Computed values

Task: estimate the PBEsol result for CoAl$_{3}$ (P4$_{2}$/mnm, tetragonal).
Answer: calculated energy gap 0.0 eV